Simulation summary

Task: estimate the r2SCAN+rVV10 result for orthorhombic Dy₃GaO₆ (Cmc2₁, No. 36).
Answer: static dielectric constant κ 13.0

Task: estimate the r2SCAN+U, with PBEsol+U's ε∞ result for rhombohedral In₃VO₆ (R3̄, No. 148).
Answer: static dielectric constant κ 12.4